optB88-vdW//rev-vdW-DF2 predicts that the reaction Ru(CH2CHCHCH2)(PhEt)* → Ru(CH2CHCCH2)(PhEt)* + H* on Ru(10-15) precovered with 11.8 H per nm² (1.69 nm² cell, PhEt: ethylbenzene) (remark: the same calculation in rev-vdW-DF2 missed its lab check on clean surfaces' barriers; it binds differently on the clean surface) has a change in apparent activation energy relative to the clean surface, both measured from the gas phase of 1.72 eV.
rev-vdW-DF2 gives the reaction Ir(cod)(Cp)* → Ir(cyclo[CCHCHCHCH])(cod)* + H* on Ir(211) precovered with 1.6 (Cp) per nm² (1.82 nm² cell, cod: 1,5-cyclooctadiene) (remark: this method missed its lab check on clean surfaces' barriers; the barrier may be far too high, as the path may not begin at the reactant's lowest pose; the clean surface was searched harder than the layer; the clean surface's value is doubtful; it binds differently on the clean surface) a change in apparent activation energy relative to the clean surface, both measured from the gas phase of 0.61 eV.
r2SCAN+rVV10//rev-vdW-DF2 predicts that H$_{2}$O$_{2}$* dissociation to 2 OH* on the Rh(111) surface covered with 9.9 CO per nm² (slab area 1.01 × 10⁻¹⁴ cm² per cell) (remark: the same calculation in rev-vdW-DF2 missed its lab check on clean surfaces' barriers; the slab's lower magnetic state isn't used; the clean surface's value is doubtful) has a change in apparent activation energy relative to the clean surface, both measured from the gas phase of -0.08 eV.
RPBE//rev-vdW-DF2 predicts that N$_{2}$H$_{4}$* → NH$_{2}$NH* + H* on Mo(321) precovered with 1.2 C$_{6}$H$_{6}$/nm² (slab area 1.67 × 10⁻¹⁴ cm² per cell) (remark: the clean surface's cell may differ in width) has a change in apparent activation energy relative to the clean surface, both measured from the gas phase of -0.04 eV.